{"formula": "GaO3Sc", "sg": "R32, no. 155", "case": "pressure: 8 GPa", "xc": "DFT (PBE)", "remark": "doubtful", "harmonic average of the effective mass of holes over crystal directions [m0]": 1.436}
{"formula": "BiNbO6Sr2", "sg": "Pmm2, no. 25", "case": "pressure: 8 GPa", "xc": "DFT (PBE)", "harmonic average of the effective mass of holes over crystal directions [m0]": 0.445}